Computed values

- indium arsenide (InAs) (F4̄3m, No. 216), 30° Shockley partial dislocation, Burgers vector 1/6⟨112⟩, line along ⟨110⟩, glide plane (111), core structure: glide set, with its core atoms paired along the line, dipole array with cores 21 Å apart: r2SCAN (remark: not checked against measurements; the cell has little or no gap, so it may not be converged) shortest In-As bond length at the As core 2.60 angstrom, d_max(In–As) at the As core 2.74 angstrom, As–As bond distance in the As core 2.50 angstrom